Computed values

We ran HSE06 on the (11-20) surface of SrGeWO6 (P312) (ending in half a plane of O over half a plane of O and O, from the bulk band edges) and found that its EA is 5.02 eV.
We ran HSE06 on the (10-1) surface of C5H4N2O5Pb (P21/c) (ending in H (out of CHN) over half a plane of Pb2H2O2, CN (out of CHN) and H2O2, from the bulk band edges) and found that its EA is 2.65 eV.
We ran r²SCAN+rVV10 on a (110) slab of Ag2CdGeTeSe3 (Cm) (terminated by half a layer of Cd, with Te beneath, from the bulk band edges) and found that its EA is 4.86 eV.
When a (110) slab of NaCu(SO4)F (C2/c) (O-terminated, with Na beneath, from the bulk band edges) is calculated with HSE06, the EA is 4.24 eV.
We ran HSE06 on a (100) slab of InP4N7 (Pmn2_1) (P-terminated, with N beneath, from the bulk band edges) and found that its EA is 3.06 eV.
When a (100) slab of Cs2AgBiBr6 double perovskite (terminated by half a layer of Cs2Br2, with AgBiBr4 beneath, from the bulk band edges) is calculated with r²SCAN+rVV10, the EA is 3.10 eV.
When a (100) slab of α-SrTa2O6 (terminated by 2 O, with Sr beneath, from the bulk band edges) is calculated with HSE06, the EA is 2.85 eV.
We ran r²SCAN+rVV10 on a (001) slab of C18H32MnN2O8P2 (P-1) (H-terminated, with CH4, C3H2 (out of C3H3), 2 H (out of H2N), PO (out of HPO) and O beneath, from the bulk band edges) and found that its EA is 3.91 eV.
We ran r2SCAN on a (001) slab of Ba5Bi2O9(O2) (C2) (terminated by half a layer of O, with Ba, O and 2 O beneath, from the bulk band edges) and found that its EA is 1.61 eV.
When a (110) slab of AgInSeS (Cc) (Ag-terminated, with Se beneath, from the bulk band edges) is calculated with HSE06, the EA is 4.64 eV.
We ran HSE06 on the (110) surface of jadeite (NaAlSi2O6) (C2/c) (ending in O over AlO, from the bulk band edges) and found that its EA is 1.29 eV.
We ran HSE06 on a (001) slab of Sr2LaTa3O11 (Immm) (Sr-terminated, with 2 O beneath, from the bulk band edges) and found that its EA is 2.92 eV.